First-principles data

HSE06 gives half-Heusler MnPtSn a theoretical band gap E_g of 0.00 eV.
LDA predicts that a Zr substitutional on Ti in trigonal TiSn3S2Se6 [No. 156] (1/4 substitution) (remark: doubtful: it includes the strain energy of another functional's geometry) has an energy of substitution of -0.92 eV.
PBEsol predicts that orthorhombic intermetallic ScZr7(100) [No. 71] (thickness t = 7.8 Å) has a work function φ of 3.29 eV.
LDA gives rhombohedral intermetallic V4Mo3(0001) [No. 166] (thickness t = 6.2 Å) (remark: doubtful: it includes the strain energy of another functional's geometry) a surface energy of 3.64 J/m².
LDA gives neutral Nb on the Te site (4-fold site) in trigonal niobium cobalt telluride (NbCoTe2) [No. 156] (periodic cell with 36 atoms) a total magnetic moment per cell of 1 μB and a maximum atom-resolved spin moment of 0.369 μB.
LDA predicts that neutral Se on the Ag site (site 2 of 2) in orthorhombic potassium silver titanium selenide (K2Ag2TiSe4) [No. 21] (periodic cell with 36 atoms) (remark: doubtful) has a total magnetic moment per cell of 0.147 μB and a maximum atom-resolved spin moment of 0.024 μB.
SOGGA gives hexagonal intermetallic TiZnGa [No. 187] a density of electronic states g(E) within roughly 0.4 eV on either side of the Fermi level of 0.486 states/eV per atom.
PBEsol gives YCo2P2 [P-3m1] a density of electronic states g(E) within roughly 0.4 eV on either side of the Fermi level of 0.661 states/eV per atom.
HSE06 predicts that orthorhombic titanium vanadium nitride (Ti3VN4) [No. 65] has a theoretical band gap E_g of 0.00 eV.
PBEsol gives tetragonal intermetallic MgHfZn(100) [No. 129] (thickness t = 4.8 Å) a work function φ of 3.49 eV.
PBEsol gives tetragonal intermetallic Ca2YZn3 [No. 123] an elastic modulus C33 of 67.00 GPa, an elastic modulus C44 of 37.56 GPa, a ν_H of 0.254, a v_L (polycrystal) of 4.252 km s⁻¹, a transverse acoustic velocity v_T in polycrystalline form of 2.442 km s⁻¹ and a θ_D^el of 284.3 K.
r2SCAN predicts that an As substitutional on P (8-fold site) in orthorhombic magnesium yttrium rhodium phosphide (MgY2Rh4P3) [No. 21] (1/9 substitution) has a density of electronic states g(E) within roughly 0.4 eV on either side of the Fermi level of 0.408 states/eV per atom.
HSE06 gives a Ni substitutional on Cu in tetragonal hafnium copper phosphide (Hf4CuP) [No. 124] (1/4 substitution) a density of electronic states g(E) within roughly 0.4 eV on either side of the Fermi level of 0.648 states/eV per atom.
HSEsol gives the (110) surface of tetragonal niobium telluride (Nb5Te4) [No. 87] (thickness t = 21.8 Å) a theoretical band gap E_g of 0.00 eV.
LDA gives orthorhombic ordered AlP0.5As0.25Sb0.25 [No. 38] a theoretical largest E_g near the Fermi energy of 0.488 eV and a theoretical energy gap between occupied and unoccupied states of 0.488 eV.
PBEsol gives monoclinic ordered MgGeSb0.5As1.5 [No. 5] an effective mass of electrons of 0.06 m₀.